* a-InGaZnO4 obtained at a quenching rate of 3 K ps⁻¹, In atom (bonded to 6 O; 3.63 Å from the defect) at an O vacancy holding two H (charge 0; as two H on metals; the missing O was bonded to 1 In, 1 Ga and 2 Zn; nearest metals Ga at 1.9 Å, Zn at 2.2 Å, In at 2.4 Å, Zn at 2.5 Å and Ga at 3.5 Å): r²SCAN (remark: not checked against measurements; a learned potential made the glass; with the core hole its sign may differ) In 1s BE shift (initial state only) vs. mean In BE of the defect-free film -0.39 eV, initial-state In 1s core-level binding energy shift relative to the same atom in the defect-free structure 0.00 eV
* a-InGaZnO (In:Ga:Zn = 4:2:3), In atom (bonded to 5 O; 2.71 Å from the defect) at interstitial H (charge +1; as a hydroxyl; nearest metals Ga at 2.4 Å, Zn at 2.5 Å, In at 2.5 Å, Zn at 2.7 Å and In at 2.7 Å): r²SCAN (remark: not checked against measurements; a learned potential made the glass; without the cell's charged background, about 0.2 eV higher per unit of positive charge; with the core hole its sign may differ) In 1s BE shift (initial state only) vs. mean In BE of the defect-free film -0.11 eV, initial-state In 1s core-level binding energy shift relative to the same atom in the defect-free structure 0.21 eV
* amorphous In-Ga-Zn oxide (In:Ga:Zn = 3:1:2), In atom (neighbours O at 2.14, 2.16, 2.17, 2.26 and 2.29 Å; H at 1.88 Å; nearest metal Zn at 3.18 Å; 1.88 Å from the defect) at an O vacancy holding two H (charge 0; as two H on metals; the missing O was bonded to 2 In and 1 Ga; nearest metals Ga at 1.8 Å, In at 2.1 Å, In at 2.4 Å, Ga at 3.4 Å and Zn at 3.5 Å): r²SCAN (remark: not checked against measurements; a learned potential made the glass; with the core hole its sign may differ) In 1s BE shift (initial state only) vs. mean In BE of the defect-free film -0.05 eV, initial-state In 1s core-level binding energy shift relative to the same atom in the defect-free structure -0.32 eV
* a-InGaZnO (In:Ga:Zn = 5:1:6), In atom (bonded to 5 O; 3.76 Å from the defect) at an O vacancy (charge 0; the missing O was bonded to 1 In and 3 Zn; nearest metals In at 1.5 Å, Zn at 1.5 Å, Zn at 2.4 Å, Zn at 2.9 Å and In at 3.5 Å): r²SCAN (remark: not checked against measurements; a learned potential made the glass; it may ionize in a larger cell; with the core hole its sign may differ) In 1s BE shift (initial state only) vs. mean In BE of the defect-free film 0.41 eV, initial-state In 1s core-level binding energy shift relative to the same atom in the defect-free structure 0.07 eV
* a-InGaZnO (In:Ga:Zn = 2:1:1), In atom (bonded to 5 O; 3.51 Å from the defect) at interstitial H (charge -1; as H on metal; nearest metals In at 1.8 Å, In at 1.9 Å, Ga at 2.8 Å, In at 3.4 Å and Ga at 3.5 Å): r²SCAN (remark: not checked against measurements; a learned potential made the glass; usually not the lowest form at this charge; without the cell's charged background, about 0.2 eV higher per unit of positive charge; with the core hole its sign may differ) In 1s BE shift (initial state only) vs. mean In BE of the defect-free film -0.11 eV, initial-state In 1s core-level binding energy shift relative to the same atom in the defect-free structure 0.10 eV
* a-InGaZnO (In:Ga:Zn = 1:1:2), In atom (bonded to 5 O; 3.10 Å from the defect) at interstitial H (charge -1; as a hydroxyl; nearest metals Ga at 2.3 Å, Zn at 2.4 Å, Zn at 2.5 Å, Zn at 2.5 Å and In at 3.1 Å): r²SCAN (remark: not checked against measurements; a learned potential made the glass; it may ionize in a larger cell; metals trap two of the electrons, and in HSE06 such forms are almost never as stable as charge +1; without the cell's charged background, about 0.2 eV higher per unit of positive charge; with the core hole its sign may differ) In 1s BE shift (initial state only) vs. mean In BE of the defect-free film 0.19 eV, initial-state In 1s core-level binding energy shift relative to the same atom in the defect-free structure 0.07 eV
* a-InGaZnO (In:Ga:Zn = 10:1:1), In atom (bonded to 6 O; to 7 O without the defect; 2.63 Å from the defect) at an O vacancy holding one H (charge +1; as H on metal; the missing O was bonded to 4 In; nearest metals In at 2.0 Å, In at 2.3 Å, In at 2.6 Å, In at 2.7 Å and Ga at 3.4 Å): r²SCAN (remark: not checked against measurements; a learned potential made the glass; without the cell's charged background, about 0.2 eV higher per unit of positive charge; with the core hole its sign may differ) In 1s BE shift (initial state only) vs. mean In BE of the defect-free film 0.12 eV, initial-state In 1s core-level binding energy shift relative to the same atom in the defect-free structure 0.07 eV
* a-InGaO (In:Ga = 1:1), In atom (with a share of the trapped electrons; neighbours O at 2.10, 2.13, 2.28, 2.28 and 2.40 Å; nearest metal Ga at 2.76 Å; 1.99 Å from the defect) at an O vacancy (charge 0; the missing O was bonded to 3 In and 1 Ga; nearest metals Ga at 1.7 Å, In at 2.0 Å, In at 2.5 Å, In at 2.7 Å and In at 3.2 Å): r²SCAN (remark: not checked against measurements; a learned potential made the glass; it may ionize in a larger cell; with the core hole its sign may differ) In 1s BE shift (initial state only) vs. mean In BE of the defect-free film -0.13 eV, initial-state In 1s core-level binding energy shift relative to the same atom in the defect-free structure 0.31 eV
* a-InGaZnO (In:Ga:Zn = 2:1:2), In atom (with a share of the trapped electrons; neighbours O at 2.19, 2.29, 2.36 and 2.45 Å; nearest metal Zn at 2.55 Å; 2.69 Å from the defect) at interstitial H (charge -1; as a hydroxyl; nearest metals Zn at 2.5 Å, In at 2.7 Å, Ga at 2.7 Å, Ga at 2.9 Å and Ga at 3.0 Å): r²SCAN (remark: not checked against measurements; a learned potential made the glass; it may ionize in a larger cell; metals trap two of the electrons, and in HSE06 such forms are almost never as stable as charge +1; includes a lasting rearrangement of the glass; without the cell's charged background, about 0.2 eV higher per unit of positive charge; with the core hole its sign may differ) In 1s BE shift (initial state only) vs. mean In BE of the defect-free film 0.10 eV, initial-state In 1s core-level binding energy shift relative to the same atom in the defect-free structure -0.23 eV
* a-InZnO (In:Zn = 1:3), In atom (bonded to 4 O; to 5 O without the defect; 2.65 Å from the defect) at an O vacancy holding one H (charge +1; as H on metal; the missing O was bonded to 1 In and 3 Zn; nearest metals Zn at 1.9 Å, Zn at 1.9 Å, Zn at 2.5 Å, In at 2.7 Å and In at 3.3 Å): r²SCAN (remark: not checked against measurements; a learned potential made the glass; the structure isn't a minimum in HSE06; without the cell's charged background, about 0.2 eV higher per unit of positive charge; with the core hole its sign may differ) In 1s BE shift (initial state only) vs. mean In BE of the defect-free film 0.10 eV, initial-state In 1s core-level binding energy shift relative to the same atom in the defect-free structure 0.11 eV
* amorphous-phase In2O3, In atom (bonded to 5 O; 2.81 Å from the defect) at interstitial H (charge -1; as H on metal; nearest metals In at 1.9 Å, In at 2.0 Å, In at 2.8 Å, In at 2.8 Å and In at 3.3 Å): r²SCAN (remark: not checked against measurements; a learned potential made the glass; usually not the lowest form at this charge; without the cell's charged background, about 0.2 eV higher per unit of positive charge; with the core hole its sign may differ) In 1s BE shift (initial state only) vs. mean In BE of the defect-free film -0.17 eV, initial-state In 1s core-level binding energy shift relative to the same atom in the defect-free structure -0.09 eV
* a-InGaZnO (In:Ga:Zn = 4:1:1), In atom (bonded to 6 O; 3.34 Å from the defect) at interstitial H (charge -1; as H on metal; nearest metals In at 1.8 Å, In at 1.9 Å, Zn at 3.1 Å, In at 3.3 Å and Ga at 3.3 Å): r²SCAN (remark: not checked against measurements; a learned potential made the glass; usually not the lowest form at this charge; without the cell's charged background, about 0.2 eV higher per unit of positive charge; with the core hole its sign may differ) In 1s BE shift (initial state only) vs. mean In BE of the defect-free film -0.13 eV, initial-state In 1s core-level binding energy shift relative to the same atom in the defect-free structure 0.01 eV
* a-InGaO (In:Ga = 3:1), In atom (bonded to 5 O; to 6 O without the defect; 3.44 Å from the defect) at interstitial H (charge -1; as H on metal; nearest metals In at 1.9 Å, In at 2.0 Å, Ga at 3.0 Å, In at 3.1 Å and In at 3.4 Å): r²SCAN (remark: not checked against measurements; a learned potential made the glass; usually not the lowest form at this charge; includes a lasting rearrangement of the glass; without the cell's charged background, about 0.2 eV higher per unit of positive charge; with the core hole its sign may differ) In 1s BE shift (initial state only) vs. mean In BE of the defect-free film 0.24 eV, initial-state In 1s core-level binding energy shift relative to the same atom in the defect-free structure 0.18 eV
* amorphous In-Ga oxide (In:Ga = 1:2), In atom (bonded to 5 O; 2.69 Å from the defect) at an O vacancy (charge +2; the missing O was bonded to 2 In and 1 Ga; nearest metals Ga at 2.1 Å, In at 2.4 Å, In at 2.7 Å, Ga at 3.0 Å and Ga at 3.4 Å): r²SCAN (remark: not checked against measurements; a learned potential made the glass; without the cell's charged background, about 0.2 eV higher per unit of positive charge; with the core hole its sign may differ) In 1s BE shift (initial state only) vs. mean In BE of the defect-free film 0.66 eV, initial-state In 1s core-level binding energy shift relative to the same atom in the defect-free structure 0.55 eV
* a-InGaZnO (In:Ga:Zn = 3:2:1), In atom (with a share of the trapped electrons; neighbours O at 2.07, 2.18, 2.22, 2.31 and 2.48 Å; nearest metal In at 2.87 Å; 4.16 Å from the defect) at interstitial H (charge -1; as a hydroxyl; nearest metals Zn at 2.5 Å, Ga at 2.5 Å, In at 2.7 Å, In at 2.8 Å and Ga at 3.0 Å): r²SCAN (remark: not checked against measurements; a learned potential made the glass; metals trap two of the electrons, and in HSE06 such forms are almost never as stable as charge +1; without the cell's charged background, about 0.2 eV higher per unit of positive charge; with the core hole its sign may differ) In 1s BE shift (initial state only) vs. mean In BE of the defect-free film 0.26 eV, initial-state In 1s core-level binding energy shift relative to the same atom in the defect-free structure 0.51 eV
* a-InGaO (In:Ga = 2:1), In atom (bonded to 6 O; 3.97 Å from the defect) at interstitial H (charge +1; as a hydroxyl; nearest metals Ga at 2.4 Å, In at 2.7 Å, Ga at 2.8 Å, Ga at 3.0 Å and In at 3.2 Å): r²SCAN (remark: not checked against measurements; a learned potential made the glass; without the cell's charged background, about 0.2 eV higher per unit of positive charge; with the core hole its sign may differ) In 1s BE shift (initial state only) vs. mean In BE of the defect-free film 0.10 eV, initial-state In 1s core-level binding energy shift relative to the same atom in the defect-free structure -0.04 eV